Calculated properties

gas-phase protonolysis TS for Ta(CH3)3Cl2 + CH3CH2OH → Ta(CH3CH2O)(CH3)2Cl2 + CH4, via the spin-singlet route; ωB97X-D3(BJ); magnitude of the imaginary frequency: 1262 cm-1; Ta-H distance (additional bond between the two reactants): 2.10 Å; Ta-H Mayer bond order (additional bond between the two reactants): 0.14; total Hirshfeld charge on the first reactant's atoms: -0.11 e
transition state of the gas-phase reaction MoH2Cp2 + cyclo[CH2SiH2CH2SiH2] → MoH(CH2SiH2CH2SiH3)Cp2, singlet path; second reactant: a molecular model of a carbosilane ring of two Si; surface modeled: a low-k organosilicate; ωB97X-D3(BJ); magnitude of the imaginary frequency: 401 cm-1; Mo-Si distance (additional bond between the two reactants): 3.38 Å; Mo-Si Mayer bond order (additional bond between the two reactants): 0.18; total Hirshfeld charge on the first reactant's atoms: 0.49 e
gas-phase protonolysis TS for Hf(OH)3F + H2O → Hf(OH)4 + HF, via the spin-singlet route; ωB97X-D3(BJ); magnitude of the imaginary frequency: 252 cm-1; total Hirshfeld charge on the first reactant's atoms: -0.01 e
transition state of the gas-phase protolysis Al(CH3CH(CH3)O)(CH3)2 + CH3C(O)OH → Al(CH3CH(CH3)O)(CH3C(O)O)(CH3) + CH4, via the spin-singlet route; ωB97X-D3(BJ); magnitude of the imaginary frequency: 1003 cm-1; total Hirshfeld charge on the first reactant's atoms: -0.06 e
first transition structure for H3O⁺-assisted scission of the Y-O bond of Y(OH)2(H2O)-OY(OH)2(H2O), a molecular model of Y2O3, by HF in water, 3 further explicit waters, etchant at 1 mol/L, its parts already together, a path on which the metal first binds the new group; at this point: Y-F forms; B3LYP-D4/C-PCM; magnitude of the imaginary frequency: 95 cm-1
transition state of the gas-phase ligand metathesis of MoF6 with In(CH3)3 yielding Mo(CH3)F5 and In(CH3)2F, via the spin-singlet route; ωB97X-V; magnitude of the imaginary frequency: 122 cm-1; total Hirshfeld charge on the first reactant's atoms: -0.03 e
the transition state of the gas-phase ligand exchange Ti(CH3)Cl3 + Zn(C2H5)2 → Ti(C2H5)(CH3)Cl2 + Zn(C2H5)Cl, singlet path; ωB97X-D3(BJ); magnitude of the imaginary frequency: 34 cm-1; Ti-Zn distance (additional bond between the two reactants): 2.77 Å; Ti-Zn Mayer bond order (additional bond between the two reactants): 0.14; Ti-H distance (additional bond between the two reactants): 2.17 Å; Ti-H Mayer bond order (additional bond between the two reactants): 0.12; total Hirshfeld charge on the first reactant's atoms: -0.13 e
transition state of the gas-phase silylation NbH3Cp2 + Si2H6 → NbH2(SiH3)Cp2 + SiH4, via the spin-singlet route; ωB97X-D3(BJ); magnitude of the imaginary frequency: 242 cm-1; Nb-Si distance (additional bond between the two reactants): 2.96 Å; Nb-Si Mayer bond order (additional bond between the two reactants): 0.42; total Hirshfeld charge on the first reactant's atoms: 0.20 e